We ran DFT (LDA) on a neutral vacancy on the Co sublattice in CoTeS2 [R-3m] (28-atom cell) and found that its electronic DOS in a window of about ±0.4 eV centered on the Fermi energy is 0.590 states/eV per atom.

We ran hybrid DFT (HSE06) on Ag2F5 (silver fluoride) [P-1] and found that its electronic DOS in a window of about ±0.4 eV centered on the Fermi energy is 0.091 states/eV per atom.

We ran SOGGA on Lu substituting for La in La2NiCuGe2 [P-6m2] (1 in 8) and found that its electronic DOS in a window of about ±0.4 eV centered on the Fermi energy is 0.724 states/eV per atom.

When intermetallic Sr3Cu4Al2 [C2/m] is calculated with AM05, the electronic DOS in a window of about ±0.4 eV centered on the Fermi energy is 0.519 states/eV per atom.